According to PET-OMAD-S (machine-learned potential), CuHg2GaS4 (space group I-4) has a K0 of 69 GPa.
According to PET-MAD-S 1.6 (machine-learned potential), BeMg3TeS3 (space group No. 160) has a K0 of 58 GPa.
At the DFT-HSE06 level, V6CN2 (space group No. 149) shows a K0 of 302 GPa.
At the DFT-PBEsol level, SrLaAg2Ga2 (space group No. 164) shows a K0 of 47 GPa.
According to HSEsol, Sr2ScRuO6 (space group No. 225) (remark: not the ground state) has a K0 of 182 GPa.
At the DFT-PBEsol level, HgBe3S3Se (space group R3m) shows a K0 of 79 GPa.
According to DFT-PBEsol, CaTaNbO6 (space group No. 8) has a K0 of 102 GPa.
At the SevenNet-l3i5 (machine-learned potential) level, Mg4Au3Ga (space group No. 123) shows a K0 of 70 GPa.
At the DFT-HSE06 level, Ti10CdIn (space group C2/m) shows a K0 of 114 GPa.
According to PET-OMat-S (machine-learned potential), FeBi2 (space group I4/mcm) has a K0 of 69 GPa.
At the DFT (LDA) level, half-Heusler HfPtGe shows a K0 of 175 GPa.
According to DFT-PBEsol, Ba3La4O9 (space group No. 155) has a K0 of 96 GPa.
At the PET-OMAD-S (machine-learned potential) level, P4Te3 (space group R-3m) shows a K0 of 65 GPa.
At the DFT-PBEsol level, TiTa2Ru (space group No. 139) shows a K0 of 214 GPa.
At the SevenNet-0 (machine-learned potential) level, SrZn3Ag2 (space group No. 191) shows a K0 of 54 GPa.
At the MACE-MPA-0 (machine-learned potential) level, Fe2Cu3 (space group No. 139) shows a K0 of 141 GPa.
According to DFT-PBEsol, TiAlCo4 (space group No. 216) has a K0 of 177 GPa.
According to MACE-MPA-0 (machine-learned potential), MgCuAl4 (space group C2/m) has a K0 of 77 GPa.
According to PET-OMat-S (machine-learned potential), PdPtGe (space group No. 186) has a K0 of 151 GPa.
According to DFT-PBEsol, Pd5Pb (space group No. 155) has a K0 of 174 GPa.
According to DFT-HSE06, Lu2RuNi3 (space group No. 166) has a K0 of 145 GPa.
According to PET-OMat-S (machine-learned potential), LiBaTlSb2 (space group No. 119) has a K0 of 29 GPa.
At the PET-MAD-S 1.6 (machine-learned potential) level, Li2SrSiS4 (space group No. 121) shows a K0 of 47 GPa.
According to DFT-PBEsol, Bi2O2Te (bismuth oxytelluride) (space group No. 139) has a K0 of 81 GPa.
At the rVV10 level, Ca2SnI6 (space group No. 12) shows a K0 of 16 GPa.
At the DFT-PBEsol level, HfV2N (space group P4/nmm) shows a K0 of 228 GPa.
At the DFT-HSE06 level, NiInBi (space group No. 186) shows a K0 of 69 GPa.
At the PET-OMat-S (machine-learned potential) level, TaHf4VC3 (space group P3m1) shows a K0 of 157 GPa.
At the SevenNet-l3i5 (machine-learned potential) level, InGa4P3Sb2 (space group R3m) shows a K0 of 55 GPa.
At the DFT-HSE06 level, InAl3P2Sb2 (space group No. 115) shows a K0 of 66 GPa.
According to DFT-PBEsol, TiAg2In4 (space group No. 123) has a K0 of 82 GPa.
According to DFT-PBEsol, MgCd3STe3 (space group P3m1) has a K0 of 42 GPa.